Simulation summary

Crystal & Case & Method & Remark & Areal density of contacts between oxygen in the film and ruthenium in the electrode [per nm²] & min. contact length (film O to electrode Ru) [Å] & Mean contact distance d(O_film–Ru_electrode) [Å] & Areal density of contacts between hafnium in the film and ruthenium in the electrode [per nm²] & min. contact length (film Hf to electrode Ru) [Å] & Mean contact distance d(Hf_film–Ru_electrode) [Å] \\
\hline
a shorted capacitor of polar (Pca21) Hf0.5Zr0.5O2 (111) between Ru(0001) electrodes & 6 cation planes thick, ordered alloy, hcp Ru strained to fit the film, abrupt single-domain model, polarization counted from cubic fluorite, with 1 O added for each outermost cation at its top interface, polarized away from the top interface, at the interface that the polarization points away from & r2SCAN+rVV10 & not checked against measurements; the film reconstructed here & 33.1 & 2.00 & 2.04 & 4.4 & 3.60 & 3.72 \\